A surface Zr atom (bonded to 6 O, and to N of the adsorbate; 0.8 Å below the adsorbate-free surface's top heavy atom) beside intact adsorbed SiMe3(NMe2) on clean (-111) face of ZrO2 in the monoclinic phase (areal coverage of 0.75 per square nanometer) was studied in PBEsol ΔSCF on r²SCAN+rVV10 geometries (remark: its lab check passed, but had no case like this; less sure for a transition metal in a compound), where its ΔBE(Zr 3d5/2) vs. the substrate peak equals -0.12 eV.